DFT results

P63/mmc Mg(0001) on Fm-3m LaP(100) / r²SCAN+rVV10 / shortest distance across 2.60 Å / interface dipole 0.413 eV
SnWO4(010) covered by Au(111) / r²SCAN+rVV10 / shortest distance across 2.74 Å / interface dipole 1.22 eV
Cmcm NbB(001) on C2/m BiSe2(10-1) / r²SCAN+rVV10 / shortest distance across 2.01 Å / interface dipole -1.43 eV
Bi2Te3(0001) covered by NbSe2(0001) / r²SCAN+rVV10 / shortest distance across 3.49 Å / interface dipole 0.501 eV
P63/mmc Ti2AlC(0001) on Cc Cu2GeSe3(010) / r²SCAN+rVV10 / shortest distance across 2.46 Å / interface dipole 0.130 eV
P63/mmc Ru(0001) on I4/mmm Ba4As2O(110) / r²SCAN+rVV10 / shortest distance across 2.49 Å / interface dipole 3.22 eV
Ta2O5(100) covered by Al(100), fit 2 / r²SCAN+rVV10 / shortest distance across 1.86 Å / interface dipole -0.119 eV
AlAs(111)A covered by Rh(111) / r²SCAN+rVV10 / shortest distance across 2.37 Å / interface dipole 0.0515 eV
PbI2(0001) [4H polytype] covered by GaP(111)A, fit 2 / r²SCAN+rVV10 / shortest distance across 2.59 Å
AlSb(110) covered by Al(111) / r²SCAN+rVV10 / shortest distance across 2.61 Å / interface dipole -0.266 eV
Ge(100) covered by Cu(100) / r²SCAN+rVV10 / shortest distance across 2.36 Å / interface dipole 0.0779 eV
CdTe(110) covered by TiAl3(101) / r²SCAN+rVV10 / shortest distance across 2.57 Å / interface dipole 0.290 eV
Si2CN4(100) covered by RuB2(001) / r²SCAN+rVV10 / shortest distance across 2.07 Å / interface dipole -1.97 eV
Ca4Bi2O(001) covered by ThTe(100) / r²SCAN+rVV10 / shortest distance across 3.29 Å / interface dipole 1.31 eV
AlInN2(010) [wurtzite (10-10)] covered by Au(111), fit 2 / r²SCAN+rVV10 / shortest distance across 2.26 Å / interface dipole 0.707 eV
P-3m1 SrMg2Sb2(0001) on P3121 GeO2(10-10), fit 2 / r²SCAN+rVV10 / shortest distance across 1.95 Å
Imm2 Cu2SnTe3(010) on Fm-3m HfO2(110), fit 2 / r²SCAN+rVV10 / shortest distance across 2.73 Å / interface dipole 0.0587 eV
Ba2ZnO3(001) covered by ScSe(100) / r²SCAN+rVV10 / shortest distance across 1.93 Å / interface dipole 1.90 eV
Fm-3m NdSb(100) on P63/mmc InGaO3(10-12) / r²SCAN+rVV10 / shortest distance across 2.22 Å / interface dipole -1.55 eV
SiO2(001) (I-42d) covered by SrF2(111) / r²SCAN+rVV10 / shortest distance across 1.62 Å / interface dipole -3.47 eV
Fm-3m Ir(111) on Fd-3m Ge(111) / r²SCAN+rVV10 / shortest distance across 2.41 Å / interface dipole 0.412 eV
Fm-3m Ag(100) on C2/m Sc2Si2O7(110), fit 3 / r²SCAN+rVV10 / shortest distance across 2.40 Å / interface dipole 0.266 eV
Pm-3m ThTe(111) on P21/c ZrO2(110) / r²SCAN+rVV10 / shortest distance across 2.21 Å / interface dipole 0.529 eV
monoclinic HfO2(10-1) covered by Zr(10-10) / r²SCAN+rVV10 / shortest distance across 2.14 Å / interface dipole 0.980 eV